Computed values

[PW6B95-D3(BJ)//ωB97X-D3(BJ)] the reactant complex of the gas-phase oxidative addition Rh(C2H4)(acac) + CH4 → RhH(C2H4)(acac)(CH3), singlet; acac: acetylacetonate (remark: not checked against measurements): relative enthalpy at 298 K (vs. separated reactants) = -46.7 kJ mol⁻¹
[r2SCAN-D4//ωB97X-D3(BJ)] product-side complex on the gas-phase ligand-exchange pathway from Ta(CH3O)5 + SiH2Cl2 to Ta(CH3O)4Cl + SiH2ClOCH3, spin-zero state (remark: not checked against measurements): relative enthalpy at 298 K (vs. separated reactants) = -114.9 kJ mol⁻¹
[r2SCAN-D4//ωB97X-D3(BJ)] reactant complex of the gas-phase abstraction Cu(Me-amd) + NH2 → Cu(CH3NC(CH3)NCH2) + NH3, doublet; Me-amd: N,N'-dimethylacetamidinate (remark: not checked against measurements): relative enthalpy at 298 K (vs. separated reactants) = -270.9 kJ mol⁻¹
[PBE0-D3(BJ)//ωB97X-D3(BJ)] reactant complex of the gas-phase oxidative addition Ru(Me-amd)2(CO) + SiH2Cl2 → Ru(Me-amd)2(SiH2Cl)Cl(CO), singlet; Me-amd: N,N'-dimethylacetamidinate (remark: not checked against measurements): relative enthalpy at 298 K (vs. separated reactants) = -139.0 kJ mol⁻¹
[PW6B95-D3(BJ)//ωB97X-D3(BJ)] reactant complex (RC) of the protolysis BBr2NH2(g) + NH3(g) → BBr(NH2)2(g) + HBr(g), spin-zero state (remark: not checked against measurements): relative enthalpy at 298 K (vs. separated reactants) = -37.5 kJ mol⁻¹
[ωB97M-V//ωB97X-D3(BJ)] pre-reaction complex for the gas-phase abstraction reaction Ga(C2H5)3 + F → Ga(C2H4)(C2H5)2 + HF, multiplicity = 2 (remark: not checked against measurements): relative enthalpy at 298 K (vs. separated reactants) = -308.8 kJ mol⁻¹
[PBE0-D3(BJ)//ωB97X-D3(BJ)] product complex of the gas-phase protolysis Pt(CH3)3Cp + CH3OH → Pt(CH3O)(CH3)3 + CpH, spin-zero state (remark: not checked against measurements): relative enthalpy at 298 K (vs. separated reactants) = 70.5 kJ mol⁻¹
[PBE0-D3(BJ)//ωB97X-D3(BJ)] reactant complex (RC) of the protolysis Ti(NH2)Cl3(g) + NH3(g) → Ti(NH2)2Cl2(g) + HCl(g), spin-zero state (remark: not checked against measurements): relative enthalpy at 298 K (vs. separated reactants) = -64.5 kJ mol⁻¹
[PBE0-D3(BJ)//ωB97X-D3(BJ)] reactant complex of the gas-phase abstraction Ru(C2H5)Cp(CO)2 + Br → Ru(CH3CH)Cp(CO)2 + HBr, multiplicity = 2 (remark: not checked against measurements): relative enthalpy at 298 K (vs. separated reactants) = -71.2 kJ mol⁻¹
[r2SCAN-D4//ωB97X-D3(BJ)] encounter complex for gas-phase conversion of InCl3 and SiH2I2 into InCl2I and SiH2ClI by ligand exchange, spin-zero state (remark: not checked against measurements): relative enthalpy at 298 K (vs. separated reactants) = -43.7 kJ mol⁻¹
[r2SCAN-D4//ωB97X-D3(BJ)] post-reaction complex of the gas-phase protolysis RhCl2I + HI → RhClI2 + HCl, S = 1 (remark: not checked against measurements): relative enthalpy at 298 K (vs. separated reactants) = -73.2 kJ mol⁻¹
[PW6B95-D3(BJ)//ωB97X-D3(BJ)] the reactant complex of the gas-phase protolysis HfCl4 + HN(CH3)2 → Hf(N(CH3)2)Cl3 + HCl, singlet (remark: not checked against measurements): relative enthalpy at 298 K (vs. separated reactants) = -105.5 kJ mol⁻¹
[r2SCAN-D4//ωB97X-D3(BJ)] product complex of the gas-phase ligand exchange Cu(dmap)2 + Al(CH3)3 → Cu(dmap)(CH3) + Al(dmap)(CH3)2, doublet; dmap: 1-dimethylamino-2-propoxide (remark: not checked against measurements): relative enthalpy at 298 K (vs. separated reactants) = -224.9 kJ mol⁻¹
[PW6B95-D3(BJ)//ωB97X-D3(BJ)] reactant complex of the gas-phase reaction Hf(CH3O)3Cp + Si(OH)3(Si(OH)3) → Hf(Si(OH)3)(CH3O)2Cp + Si(OH)3(OCH3), singlet; second reactant: a molecular model of an oxygen vacancy, which is an Si-Si bond; surface modeled: silica (remark: not checked against measurements): relative enthalpy at 298 K (vs. separated reactants) = -83.0 kJ mol⁻¹
[PBE0-D3(BJ)//ωB97X-D3(BJ)] reactant complex of the gas-phase abstraction Ru(C6H6)(chd) + F → Ru(cyclo[CH2CHCHCHCHCH])(C6H6) + HF, doublet; chd: 1,3-cyclohexadiene (remark: not checked against measurements): relative enthalpy at 298 K (vs. separated reactants) = -230.9 kJ mol⁻¹
[PW6B95-D3(BJ)//ωB97X-D3(BJ)] product-side complex on the gas-phase ligand-exchange pathway from Ru(CH3)Cl3 + Al(CH3)3 to Ru(CH3)2Cl2 + Al(CH3)2Cl, spin-zero state (remark: not checked against measurements; a ground state's spin is unsure): relative enthalpy at 298 K (vs. separated reactants) = -205.2 kJ mol⁻¹